Calculated properties

[HSE06 ΔSCF on r2SCAN geometries] amorphous In-Ga-Zn oxide (In:Ga:Zn = 1:1:4), In atom (with a share of the trapped electrons; neighbours O at 2.08, 2.09 and 2.12 Å; nearest metal In at 2.77 Å; 3.54 Å from the defect) at interstitial H (charge -1; as a hydroxyl; nearest metals Zn at 2.5 Å, Zn at 2.5 Å, In at 2.7 Å, Zn at 2.7 Å and Zn at 2.8 Å) (remark: not checked against measurements; a learned potential made the glass; metals trap two of the electrons, and in HSE06 such forms are almost never as stable as charge +1; includes a lasting rearrangement of the glass; without the cell's charged background, about 0.2 eV higher per unit of positive charge): core-level In 3d binding-energy shift (relative to its element's mean in the defect-free film) = -0.20 eV
[r2SCAN ΔSCF] amorphous In-Ga-Zn oxide (In:Ga:Zn = 5:1:6), In atom (with a share of the trapped electrons; neighbours O at 2.18, 2.18, 2.20, 2.20 and 2.47 Å; nearest metal In at 2.89 Å; 1.91 Å from the defect) at an O vacancy (charge 0; the missing O was bonded to 2 In and 2 Zn; nearest metals In at 1.6 Å, In at 1.9 Å, Zn at 2.3 Å, Zn at 2.7 Å and Zn at 2.9 Å) (remark: not checked against measurements; a learned potential made the glass): core-level In 3d binding-energy shift (relative to its element's mean in the defect-free film) = -0.11 eV
[r2SCAN ΔSCF] amorphous indium-zinc oxide (2:1 In:Zn), In atom (with a share of the trapped electrons; neighbours O at 2.06, 2.14 and 2.16 Å; nearest metal Zn at 2.99 Å; 1.23 Å from the defect) at an O vacancy (charge 0; the missing O was bonded to 3 In and 1 Zn; nearest metals In at 1.2 Å, In at 2.2 Å, In at 2.4 Å, Zn at 2.6 Å and In at 3.6 Å) (remark: not checked against measurements; a learned potential made the glass; it may ionize in a larger cell): core-level In 3d binding-energy shift (relative to its element's mean in the defect-free film) = -0.53 eV
[HSE06 ΔSCF on r2SCAN geometries] amorphous indium-gallium oxide (1:2 In:Ga), In atom (with a share of the trapped electrons; neighbours O at 2.09, 2.17, 2.17, 2.23 and 2.35 Å; nearest metal Ga at 2.73 Å; 4.86 Å from the defect) at interstitial H (charge -1; as a hydroxyl; nearest metals Ga at 2.4 Å, Ga at 2.5 Å, Ga at 2.5 Å, In at 2.9 Å and Ga at 3.2 Å) (remark: not checked against measurements; a learned potential made the glass; metals trap two of the electrons, and in HSE06 such forms are almost never as stable as charge +1; without the cell's charged background, about 0.2 eV higher per unit of positive charge): core-level In 3d binding-energy shift (relative to its element's mean in the defect-free film) = -0.80 eV